DFT results

| crystal | symmetry | theory | remark | result |
|---|---|---|---|---|
| Li2ZnSiTe4 | I-42m, No. 121 | HSE06 hybrid DFT | doubtful | directionally averaged hole effective mass (harmonic mean) 0.817 m_0 |
| ordered Si0.5Ge0.5Se2O6 | P-1, No. 2 | optPBE-vdW | doubtful | directionally averaged hole effective mass (harmonic mean) 4.818 m_0 |
| ordered Cs0.5Rb0.5SrBi | P4mm, No. 99 | vdW-DF3-opt1 | - | directionally averaged hole effective mass (harmonic mean) 0.738 m_0 |
| Sr2FeH6 | Fm-3m, No. 225 | GGA-PBEsol | doubtful | directionally averaged hole effective mass (harmonic mean) 7.670 m_0 |
| CuAgGa4As2Te4 | C222, No. 21 | HISS | - | directionally averaged hole effective mass (harmonic mean) 0.202 m_0 |
| scandium aluminate | R-3, No. 148 | SCAN | doubtful | directionally averaged hole effective mass (harmonic mean) 2.018 m_0 |
| Ga2Al2BiSb3 | C2, No. 5 | GGA-PBEsol | doubtful: the gap is so narrow that the bands may be inverted | directionally averaged hole effective mass (harmonic mean) 0.048 m_0 |
| SrPb2O2I2 | C2/m, No. 12 | rVV10 | doubtful | directionally averaged hole effective mass (harmonic mean) 2.256 m_0 |
| ordered Cd0.25Mg0.75O | R3m, No. 160 | DFT-LDA | - | directionally averaged hole effective mass (harmonic mean) 1.056 m_0 |
| K2SrMgBi2 | P-4m2, No. 115 | r2SCAN meta-GGA | doubtful | directionally averaged hole effective mass (harmonic mean) 1.743 m_0 |
| ordered Ba0.5Sr0.5AgP0.5As0.5 | Imm2, No. 44 | EV93 | - | directionally averaged hole effective mass (harmonic mean) 0.088 m_0 |
| Ca2SbBr | R-3m, No. 166 | GGA-PBEsol | - | directionally averaged hole effective mass (harmonic mean) 0.426 m_0; G_H 14.96 GPa; modulus of elasticity (Hill average) 38.17 GPa; elastic stiffness c11 53.98 GPa; elastic stiffness c12 21.36 GPa |